Formula; Symmetry; Case; Functional; Remark; Result
Ta₂WMoP₄; P6̄m2, no. 187; -; WC; -; density of electronic states g(E) within roughly 0.2 eV on either side of the Fermi level 0.450 states/eV per atom
CrB-type VB; -; biaxially strained by -1.2% in the (100) plane; DFT (PBEsol); -; "density of electronic states g(E) within roughly 0.2 eV on either side of the Fermi level 0.293 states/eV per atom; mean Fermi speed 4.073 10⁵ m/s; E_strained − E_unstrained 5.356 meV/atom; average in-plane stress (tensile positive) -8.253 GPa"
LuAuSi; P6₃/mmc, no. 194; at the lattice parameters of LaAuSi; DFT (PBEsol); -; "density of electronic states g(E) within roughly 0.2 eV on either side of the Fermi level 0.440 states/eV per atom; intraband plasma frequency ωp (isotropic average) 3.846 eV; bare in-plane plasma frequency ωp,ab 4.043 eV; c-axis Drude plasma frequency 3.417 eV; product of resistivity and electron mean free path, averaged over directions 18.33 10⁻¹⁶ Ω m²; ρ0λ within the basal plane 18.37 10⁻¹⁶ Ω m²"
VSn₂Se₆; R3̄, no. 148; -; rVV10; "not the ground state; doubtful"; "density of electronic states g(E) within roughly 0.2 eV on either side of the Fermi level 0.582 states/eV per atom; polycrystalline shear modulus in the Voigt-Reuss-Hill approximation 14.34 GPa; VRH-averaged elastic modulus E 38.53 GPa; second-order elastic constant C11 92.79 GPa; second-order elastic constant C12 30.69 GPa; second-order elastic constant C13 28.69 GPa"